Computed values

V_O near the SiO2/4H-SiC(1-100) interface (2.6 Å deep in the a-SiO2 layer measured from interface 2, bonded to 2 Si) was studied in DFT-HSE06 (remark: one site in one model; one charge is only metastable; this method missed its lab check), where its thermodynamic transition level ε(+1/0) relative to the 4H-SiC valence band maximum equals -0.21 eV, its thermodynamic charge-transition level ε(+1/0) below the conduction-band minimum of 4H-SiC equals 3.34 eV, its E(+1/0) − EV, with EV of amorphous SiO2 equals 2.22 eV and its (+1/0) charge transition level below the CBM of amorphous SiO2 equals 5.25 eV.